substitutional Mg on an Hf site near the amorphous HfO₂/amorphous InGaZn₄O₇ interface, interface 1, depth 0.7 Å into a-HfO₂, 5 oxygen neighbors by DFT (r2SCAN) (remark: one site in one model; a metastable level in HSE06; not converged with the cell's size; the same calculation in HSE06 missed its lab check) → -1/-2 CTL referenced to the VBM of amorphous InGaZn₄O₇ 0.74 eV
substitutional N on an O site near the amorphous Al₂O₃/amorphous InGaZn₄O₇ interface, interface 1, depth 2.3 Å into a-Al₂O₃, 4 aluminum neighbors by HISS (remark: one site in one model; includes a wider rearrangement of the stack; not converged with the cell's size; the same calculation in HSE06 missed its lab check) → +4/0 CTL referenced to the VBM of amorphous InGaZn₄O₇ 2.38 eV